Calculated properties

SrRhF6 in R-3m / r²SCAN+D3(BJ) (remark: doubtful: the run may have ended in a false, metastable or unconverged electronic or spin state) / DOS within ~0.2 eV of E_F 0.633 states/eV per atom / degree of spin polarisation around E_F -99.99 %
Al5CuIr4(101) slab in P4/mmm, 8.8 Å thick film / HLE17 / DOS within ~0.2 eV of E_F 0.460 states/eV per atom
Ir3Si2 in P-3m1, (11-20) surface, 6.0 Å film / r²SCAN+SOC / DOS within ~0.2 eV of E_F 0.557 states/eV per atom
ZnSc2N(001) slab in Cmcm, 8.8 Å thick film / DFT-HSE06 / DOS within ~0.2 eV of E_F 0.540 states/eV per atom
Ni3Ge(100) slab in I4/mmm, 9.0 Å thick film / DFT-r2SCAN / DOS within ~0.2 eV of E_F 0.920 states/eV per atom
Co2SrGeN(100) slab in Cmcm, 5.8 Å thick film / DFT-PBEsol / DOS within ~0.2 eV of E_F 0.786 states/eV per atom
ZnRhMg, slab cut parallel to the (001) plane, thickness ≈ 14 Å, indices referred to the ordered cell, In substituted for the outermost Mg / DFT-PBEsol / DOS within ~0.2 eV of E_F 0.479 states/eV per atom
Ba4SnP in P4/mmm, (101) surface, 18.2 Å film / DFT-r2SCAN / DOS within ~0.2 eV of E_F 0.575 states/eV per atom
BaZn3Ga in I4mm, (100) surface, 9.0 Å film / r²SCAN+D3(BJ)-ATM+SOC (remark: doubtful) / DOS within ~0.2 eV of E_F 0.552 states/eV per atom
GaPd2Pt3(010) slab in C2/m, 4.2 Å thick film / DFT-PBEsol / DOS within ~0.2 eV of E_F 1.717 states/eV per atom
Ta2TiSe4 in C2/m / BEEF-vdW / DOS within ~0.2 eV of E_F 0.518 states/eV per atom / degree of spin polarisation around E_F 36.03 % / max. atomic spin moment m_s 0.999 Bohr magnetons
LuNi in Pnma / r²SCAN+rVV10 / DOS within ~0.2 eV of E_F 0.590 states/eV per atom